DFT results

CrZn12 (Im-3), lattice fixed to that of CrAl12 by PBEsol => mean distance to the nearest neighbour 2.685 Å, mean distance from the Zn site to its 11 nearest neighbours 2.783 Å
FeCd2SeTe2 (C2/m), on the lattice of FeGe2SeTe2 by PBEsol (remark: doubtful: the cell's symmetry or starting geometry may have kept it from a lower structure) => mean distance to the nearest neighbour 2.690 Å, mean distance from the Cd site to its 6 nearest neighbours 2.875 Å
LaYbH2O4 (Pm), -2.4% biaxial strain in the (100) plane, other dimensions held by HSE06 => mean distance to the nearest neighbour 1.607 Å, shortest distance from Yb to its first shell of neighbours 2.210 Å, longest distance from Yb to its first shell of neighbours 2.404 Å
Ga2S2ClI (Pmm2), lattice fixed to that of Cr2S2ClI by rev-vdW-DF2 => mean distance to the nearest neighbour 2.446 Å, mean distance from the Ga site to its 6 nearest neighbours 2.476 Å
CaTiRhP2 (I-4m2), lattice fixed to that of CaMnRhP2 by PBEsol => mean distance to the nearest neighbour 2.435 Å, mean distance from the Ti site to its 4 nearest neighbours 2.357 Å
HfSn2Se6, sheet by r²SCAN => mean distance to the nearest neighbour 2.694 Å, height between the outermost atoms 3.152 Å, lattice constant a 3.808 Å, lattice constant b 19.94 Å, mean distance from the Se site to its 3 nearest neighbours 2.707 Å
Nb2WCo4Ag (Pmmm), lattice fixed to that of Nb2WCo4Ni by r²SCAN => mean distance to the nearest neighbour 2.524 Å, mean distance from the Ag site to its 12 nearest neighbours 2.690 Å
Ba3Bi2As4 (C2/c), lattice fixed to that of Ba3Bi2P4 by PBEsol => mean distance to the nearest neighbour 2.848 Å, mean distance from the As site to its first shell of neighbours 2.725 Å
Ba3Y4O9 (R3), biaxially strained by +2% in the (10-10) plane, cell otherwise fixed by PBEsol => mean distance to the nearest neighbour 2.321 Å, shortest distance from O to its first shell of neighbours 2.206 Å, longest distance from O to its first shell of neighbours 2.480 Å
Sc4SiS4 (Cc), lattice fixed to that of In4SiS4 by r²SCAN => mean distance to the nearest neighbour 2.445 Å, mean distance from the Sc site to its first shell of neighbours 2.879 Å
SrPtSn (P213), on the lattice of SrPtGe by r²SCAN => mean distance to the nearest neighbour 2.682 Å, mean distance from the Sn site to its 3 nearest neighbours 2.477 Å
LiMnSbO (Pmma), lattice fixed to that of LiMnAsO by r²SCAN => mean distance to the nearest neighbour 2.018 Å, mean distance from the Sb site to its 15 nearest neighbours 3.013 Å
CoCu3Ni4 (P4/mmm), lattice fixed to that of CoPt3Ni4 by r²SCAN => mean distance to the nearest neighbour 2.557 Å, mean distance from the Cu site to its 12 nearest neighbours 2.624 Å
Re3Se2Te4 (P-6m2), lattice fixed to that of W3Se2Te4 by r2SCAN+rVV10 => mean distance to the nearest neighbour 2.637 Å, mean distance from the Re site to its 6 nearest neighbours 2.637 Å
LiOH (R3m) by PBEsol (remark: doubtful) => mean distance to the nearest neighbour 1.297 Å
NaBSe2 (I-42d), on the lattice of AgBSe2 by PBEsol => mean distance to the nearest neighbour 2.199 Å, mean distance from the Na site to its 4 nearest neighbours 2.652 Å
ReFeGe (P6_3/mmc), lattice fixed to that of MnFeGe by r²SCAN => mean distance to the nearest neighbour 2.489 Å, mean distance from the Re site to its 14 nearest neighbours 2.735 Å
V5Ir (Cmmm), biaxially strained by +3% in the (100) plane, cell otherwise fixed by r²SCAN => mean distance to the nearest neighbour 2.619 Å, shortest distance from V to its first shell of neighbours 2.612 Å, longest distance from V to its first shell of neighbours 3.066 Å
Hf2Ge (I4/mcm), biaxially strained by +1.6% in the (110) plane, cell otherwise fixed by r²SCAN => mean distance to the nearest neighbour 2.796 Å, shortest distance from Hf to its first shell of neighbours 2.839 Å, longest distance from Hf to its first shell of neighbours 3.582 Å
MgSnSeTe (P6_3mc), lattice fixed to that of CdSnSeTe by r2SCAN+rVV10 => mean distance to the nearest neighbour 2.761 Å, mean distance from the Mg site to its 3 nearest neighbours 2.546 Å
Rb2GeCl4 (C2/m), on the lattice of Rb2SnCl4 by r²SCAN => mean distance to the nearest neighbour 2.902 Å, mean distance from the Ge site to its 6 nearest neighbours 2.747 Å
Ag2O3 (Fdd2), shear strain of +1.12% between the [010] and [001] directions by HSE06 => mean distance to the nearest neighbour 1.960 Å, shortest distance from Ag to its first shell of neighbours 1.938 Å, longest distance from Ag to its first shell of neighbours 2.042 Å
Ga2B3N5 (Cm), +1.5% biaxial strain in the (010) plane, other dimensions held by HSE06 => mean distance to the nearest neighbour 1.652 Å, shortest distance from N to its first shell of neighbours 1.560 Å, longest distance from N to its first shell of neighbours 1.710 Å
Ca6Al2O (Fm-3m), lattice fixed to that of Ca6In2O by r²SCAN => mean distance to the nearest neighbour 2.657 Å, mean distance from the Al site to its 12 nearest neighbours 3.521 Å
PdCuSn6 (R-3), on the lattice of PdAuSn6 by r²SCAN => mean distance to the nearest neighbour 2.706 Å, mean distance from the Cu site to its 6 nearest neighbours 2.703 Å
Bi2Ge2O7 (Fd-3m), lattice fixed to that of Bi2Sn2O7 by HSE06 => mean distance to the nearest neighbour 2.096 Å, mean distance from the Ge site to its 6 nearest neighbours 2.020 Å
Hg4SnSe5 (R-3m), on the lattice of Pb4SnSe5 by r²SCAN => mean distance to the nearest neighbour 2.883 Å, mean distance from the Hg site to its 6 nearest neighbours 3.131 Å
β-InSe, shear strain of +2.25% between the [11-20] and [1-100] directions by HSE06+D3 => mean distance to the nearest neighbour 2.634 Å, shortest distance from In to its first shell of neighbours 2.634 Å, longest distance from In to its first shell of neighbours 2.789 Å
Y3AuZn2Al3 (P-62m), lattice fixed to that of Y3NiZn2Al3 by r²SCAN => mean distance to the nearest neighbour 2.770 Å, mean distance from the Au site to its 9 nearest neighbours 2.761 Å
CsHBr2 (I4/mcm), lattice fixed to that of TlHBr2 by HSE06 => mean distance to the nearest neighbour 2.138 Å, mean distance from the Cs site to its 8 nearest neighbours 3.514 Å
HfNi7 (P-6m2), shear strain of +1.2% between the [1-100] and [0001] directions by PBEsol => mean distance to the nearest neighbour 2.459 Å, shortest distance from Ni to its first shell of neighbours 2.393 Å, longest distance from Ni to its first shell of neighbours 2.683 Å
In2AlSe4 (I-4), biaxially strained by +1.5% in the (001) plane, cell otherwise fixed by r²SCAN => mean distance to the nearest neighbour 2.500 Å, shortest distance from In to its first shell of neighbours 2.615 Å, longest distance from In to its first shell of neighbours 2.850 Å